DFT results

When an O atom (bonded to 2 Ga and 1 Zn; 2.78 Å from the defect) at an O vacancy (charge +2; the missing O was bonded to 2 Ga and 1 Zn; nearest metals Ga at 2.3 Å, Ga at 2.8 Å, Zn at 3.4 Å and In at 4.0 Å) in a-InGaZnO4 at a low density of 5.24 g/cm³ is calculated with HSE06 on r2SCAN geometries (remark: such values missed their lab check; a learned potential made the glass), the ¹⁷O quadrupole coupling constant (C_Q) is -4.92 MHz.